{"formula": "orthorhombic BaSi2", "xc": "r2SCAN meta-GGA", "net magnetic moment [μB per atom]": 0.00}
{"formula": "pyrochlore Lu2Ti2O7", "sg": "No. 227", "xc": "r²SCANh", "net magnetic moment [μB per atom]": 0.00}
{"formula": "CuBS2", "sg": "I-42d", "case": "temperature: 300", "xc": "Boltzmann equation in PET-MAD, on a structure that the potential relaxed and DFT didn't", "mean lattice thermal conductivity at 300 K by the Boltzmann equation in a learned potential [W/(m K)]": 10.25, "lattice thermal conductivity in its best direction at 300 K by the Boltzmann equation in a learned potential [W/(m K)]": 11.38, "lattice thermal conductivity in its worst direction at 300 K by the Boltzmann equation in a learned potential [W/(m K)]": 9.68, "ratio of the best direction's lattice thermal conductivity to the worst's at 300 K by the Boltzmann equation in a learned potential": 1.18, "mean lattice thermal conductivity with one isotope of each element at 300 K by the Boltzmann equation in a learned potential [W/(m K)]": 10.40, "mean width of the phonons, as a share of their frequency, at 300 K by the Boltzmann equation in a learned potential [%]": 1.62}
{"formula": "Sr3ZnO4", "sg": "R-3c", "xc": "r2SCAN meta-GGA", "volume [Å³ per atom]": 15.6}
{"formula": "Al4C2SeS", "sg": "No. 82", "xc": "a model fitted to full electron-phonon transport (PBEsol, on bands fitted to HSE06's)", "best power factor with electrons, as a mean over directions, by a model fitted to full matrix elements [μW/(cm K²)]": 9.6}
{"formula": "MgHg2ZnSe4", "sg": "No. 82", "xc": "r²SCAN+rVV10", "lattice thermal conductivity in its best direction at 300 K by the Boltzmann equation in r2SCAN [W/(m K)]": 0.66}
{"formula": "Ti4Co3", "sg": "No. 148", "case": "(01-12) slab", "xc": "r2SCAN meta-GGA", "surface energy [J/m²]": 2.24}
{"formula": "Hf2Se", "sg": "No. 58", "xc": "r²SCAN, from the optical spectrum", "plasma energy of the free electrons [eV]": 2.70}
{"formula": "ZrCl", "sg": "No. 166", "xc": "r²SCAN+D4", "bulk modulus [GPa]": 37}
{"formula": "Mo2SeS3", "sg": "P3m1", "xc": "HSE06 hybrid DFT", "calculated least direct gap [eV]": 1.73}
{"formula": "zabuyelite (Li2CO3)", "sg": "C2/c", "case": "(10-2) surface", "xc": "r2SCAN meta-GGA", "surface energy [J/m²]": 0.35}
{"formula": "Ca3TeSe2", "sg": "No. 71", "xc": "r²SCAN+rVV10", "bulk modulus [GPa]": 49}
{"formula": "ordered In0.75Ga0.25As", "sg": "No. 215", "case": "(1 0 0) slab", "xc": "r²SCAN+rVV10", "work function [eV]": 4.37}
{"formula": "BeSnP2", "sg": "I-42d", "xc": "AMSET without the carriers' screening of phonons (r²SCAN's bands fitted to HSE06's, with spin-orbit coupling)", "mobility of holes at 900 K by AMSET [cm²/(V s)]": 59, "peak power factor with holes at 900 K by AMSET [μW/(cm K²)]": 61.1, "Seebeck coefficient with 10¹⁹ holes per cm³ at 900 K by AMSET [μV/K]": 454, "peak figure of merit with holes at 900 K for an assumed lattice": 1.82, "mobility of holes at 900 K by AMSET along the second-best axis [cm²/(V s)]": 60, "rate at which polar phonons scatter holes in the pure crystal at 900 K [per ps]": 58.6}
{"formula": "scheelite-type NaYMo2O8", "sg": "No. 82", "xc": "r²SCAN+rVV10", "formation energy [eV per atom]": -2.66}
{"formula": "TaTe5", "sg": "Cmcm", "case": "wavelength: 633, thickness: 10", "xc": "r²SCAN, from the optical spectrum", "plasma energy of the free electrons [eV]": 3.38}
{"formula": "SrMg2UN4", "sg": "No. 121", "xc": "r2SCAN meta-GGA", "volume [Å³ per atom]": 14.5}
{"formula": "Cr", "sg": "No. 223", "experimental value": "Cr (bcc, Im-3m): bulk modulus = 152.3 GPa (298 K, derived from single-crystal elastic constants)", "xc": "r2SCAN meta-GGA", "bulk modulus [GPa]": 275}
{"formula": "Ca2GaGeN", "sg": "No. 11", "xc": "r²SCAN+rVV10", "volume [Å³ per atom]": 19.9}
{"formula": "Zr2Nb2C3", "sg": "No. 166", "xc": "r²SCAN+rVV10", "mean ε2 of the transitions between bands from 800 to 2500 nm": 31.9, "mean absorption of a small sphere in water from 700 to 1350 nm [μm² per μm³]": 5.9, "mean absorption of a small sphere in water from 400 to 700 nm [μm² per μm³]": 13.7}
{"formula": "Nd11Rh4Cd9", "sg": "No. 65", "xc": "r2SCAN meta-GGA", "shear modulus [GPa]": 27, "Young's modulus [GPa]": 72}
{"formula": "Y2AlGe3", "sg": "No. 62", "case": "(1 0 1) slab", "xc": "DFT (PBEsol)", "surface energy [J/m²]": 1.00}
{"formula": "Ba2GeSe", "sg": "No. 63", "xc": "r²SCAN+rVV10", "net magnetic moment [μB per atom]": 0.00}
{"formula": "GeO", "sg": "P212121", "xc": "Boltzmann equation in the hybrid HSE06", "share of the lattice thermal conductivity that is tunnelling between modes at 300 K by the Boltzmann equation in HSE06 [%]": 8.87, "ratio of the lattice thermal conductivity in HSE06 at 300 K in the best direction to that in the worst": 1.07, "lattice thermal conductivity in HSE06 at 300 K in the worst direction [W/(m K)]": 2.67, "mean width of the phonons, as a share of their frequency, in HSE06 at 300 K [%]": 2.7, "mean lattice thermal conductivity at 300 K by the Boltzmann equation in HSE06 [W/(m K)]": 2.75}